First-principles data

1. In3AlO6 (space group R-3, no. 148), H at an interstitial site (H_i), in the growth that favours it most: r²SCAN with HSE06 band edges formation energy with Fermi level at valence band top (charge +1) -1.58 eV, formation energy with Fermi level at valence band top (charge 0) 1.72 eV
2. Cd2ZnTe3 (space group Cc, no. 9), H at an interstitial site (H_i): DD-RSH-CAM transition level above valence band (+1/-1) 1.30 eV, transition level below conduction band (+1/-1) 0.89 eV
3. YBO2Se (space group Cmc21, no. 36), neutral Y vacancy (V_Y), Y-rich: r²SCAN unrelaxed formation energy 11.43 eV, change of net moment 1 μB
4. InP, C–Se complex (C_P–Se_P): HSE06 net spin moment (charge 0) 0 μB
5. anatase TiO2, diffusion of interstitial Li, 1+ charge state: r²SCAN (remark: this method missed its lab check) migration barrier (in all three dimensions) 0.56 eV
6. BiMnVO5 (space group P-1, no. 2), (010) surface plane, terminated by O over V, from the bulk band edges: HSE06 electron affinity 4.52 eV
7. Ba4Sn3O10 (space group I4/mmm, no. 139), O vacancy (V_O), site 4e at 0 0 0.07, in the growth that favours it most: r²SCAN with HSE06 band edges formation energy with Fermi level in mid gap -0.71 eV
8. SrBe2N2 (space group I4/mcm, no. 140), Be vacancy (V_Be): r²SCAN with HSE06 band edges emission width at 300 K (electron capture at charge 0) 0.46 eV
9. Rb2Pt(CN)4 (space group Imma), Pt vacancy: r²SCAN with HSE06 band edges unpaired electrons (charge +2) 0.00, unpaired electrons (charge +1) 1, unpaired electrons (charge 0) 0.00
10. Ca2Bi2O7 (space group Imma, no. 74), (110) surface plane, terminated by a half-occupied layer of O over O and 2 O, from the bulk band edges: r²SCAN ionization potential 7.20 eV
11. Ca3Ga2N4 (space group C2/c, no. 15), Ca-on-Ga antisite (Ca_Ga): HSE06 (remark: further charges may be stable) transition level above valence band (0/-1) 0.50 eV, transition level below conduction band (0/-1) 2.68 eV
12. GeSi15 (space group P-1, no. 2), (21-1) surface plane, terminated by GeSi15 over GeSi15, from the bulk band edges: HSE06 ionization potential 5.30 eV
13. V2Te (space group P4/nmm, no. 129), neutral vanadium vacancy (Vac_V), site 2c at 0.25 0.25 0.81, V-rich: r²SCAN+rVV10 unrelaxed formation energy 1.94 eV, change of net moment 2.9 μB
14. α-quartz SiO2, B–Li complex (B_Si–Li_i): HSE06 binding energy (positive if they attract) (B_Si(0) + Li_i(+1) → B_Si–Li_i(+1)) 0.25 eV, binding energy (positive if they attract) (B_Si(-1) + Li_i(+1) → B_Si–Li_i(0)) 1.46 eV
15. SrZnSi (space group P63/mmc), (10-11) surface, ending in half a plane of Sr over Zn: r²SCAN tensile surface stress averaged over directions 0.1 N/m
16. LiZn(CO3)(OH) (space group Pmn21, no. 31), Li-on-Zn antisite (Li_Zn): r²SCAN with HSE06 band edges (remark: further charges may be stable) zero phonon line (electron capture at charge 0) 3.77 eV, relaxation energy (electron capture at charge 0) 1.22 eV, mean phonon energy (electron capture at charge 0) 108 meV, lower bound on the Huang Rhys factor (electron capture at charge 0) 11.3, classical barrier to nonradiative capture (electron capture at charge 0) 1.33 eV, emission peak if radiative (electron capture at charge 0) 2.55 eV
17. BiSe2 (space group C2/m, no. 12), Sb at the Se position (Sb_Se), site 4i at 0.42 0 0.04, in the growth that favours it most: r²SCAN+rVV10 with HSE06 band edges (remark: further charges may be stable) formation energy with Fermi level at valence band top (charge +1) 0.79 eV, formation energy with Fermi level at valence band top (charge -1) 1.99 eV
18. Mg3ZnO4 (space group Cmmm, no. 65), Cl at the O position (Cl_O), site 4h at 0.25 0 0.5: r²SCAN with HSE06 band edges transition level above valence band (+1/0) 5.26 eV, transition level below conduction band (+1/0) 0.03 eV
19. LaSe2 (space group P21/c), (001) surface, ending in LaSe2 over LaSe2, LaSe2, LaSe2 and LaSe: r²SCAN+rVV10 surface energy 0.93 J/m²
20. CaF2, Cu migration by the interstitial mechanism, fluorite-type, charge +2, unpaired electrons: 1: RPA+ on r²SCAN's orbitals (remark: this method missed its lab check) migration barrier (in all three dimensions) 2.18 eV
21. La3BiO7 (space group Cmcm, no. 63), (011) surface plane, terminated by 2 O over O and 2 O: r²SCAN surface energy 0.94 J/m²
22. AgCuCdSiSe4 (space group I-4, no. 82), (101) surface plane, terminated by a half-occupied layer of Cd over Se: r²SCAN mean surface energy 0.41 J/m², mean tensile surface stress averaged over directions -0.2 N/m
23. K2VO2F3 (space group Pnma, no. 62), (100) surface plane, terminated by 2 O over K, F, V and KF, from the bulk band edges: r²SCAN ionization potential 6.81 eV
24. Nd2Ni2In (space group P4/mbm, no. 127), (110) surface plane, terminated by a half-occupied layer of Nd over 2 In and, on the other side, terminated by a half-occupied layer of Nd over Ni: r²SCAN mean surface energy 1.23 J/m², mean tensile surface stress averaged over directions 0.8 N/m
25. ScTiSbO6 (space group P-31c, no. 163), Sb vacancy (V_Sb), in the growth that favours it most: r²SCAN with HSE06 band edges formation energy with Fermi level at valence band top (charge +3) 3.42 eV, formation energy with Fermi level at valence band top (charge +2) 4.97 eV, formation energy with Fermi level at valence band top (charge 0) 6.63 eV, formation energy with Fermi level at valence band top (charge -2) 10.42 eV, formation energy with Fermi level at valence band top (charge -3) 12.41 eV, formation energy with Fermi level at valence band top (charge -5) 16.84 eV
26. Mo0.75Fe0.25 (space group Im-3m, no. 229), random alloy: r²SCAN formation energy 0.12 eV per atom
27. Pr4N2Te3 (space group Pnma, no. 62), (101) surface plane, terminated by 2 Te over Te, from the bulk band edges: r²SCAN+rVV10 (remark: 4f levels left out) electron affinity 3.35 eV
28. BS (space group P-3m1, no. 164): r²SCAN+rVV10 formation energy -0.48 eV per atom
29. Ag2Al2Te3Se (space group C2, no. 5), F at the Te position (F_Te), site 2a at 0 0.71 0: HSE06 transition level above valence band (+1/-1) 1.26 eV, transition level below conduction band (+1/-1) 0.80 eV
30. ScAlCO (space group P63mc, no. 186), Sc vacancy (V_Sc), in the growth that favours it most: r²SCAN with HSE06 band edges (remark: further charges may be stable) formation energy with Fermi level at valence band top (charge +3) 4.32 eV, formation energy with Fermi level at valence band top (charge +2) 5.24 eV, formation energy with Fermi level at valence band top (charge +1) 5.97 eV, formation energy with Fermi level at valence band top (charge -3) 8.01 eV
31. SrSnS2 (space group P21/c, no. 14), (010) surface plane, terminated by SrSnS over S, from the bulk band edges: HSE06 ionization potential 4.01 eV
32. benitoite-type BaSi4O9, O vacancy (V_O), site 12l at 0.11 0.44 0.11: r²SCAN with HSE06 band edges (remark: further charges may be stable) zero phonon line (electron capture at charge +1) 3.19 eV, relaxation energy (electron capture at charge +1) 1.78 eV, mean phonon energy (electron capture at charge +1) 72 meV, lower bound on the Huang Rhys factor (electron capture at charge +1) 24.9, classical barrier to nonradiative capture (electron capture at charge +1) 0.28 eV, emission peak if radiative (electron capture at charge +1) 1.41 eV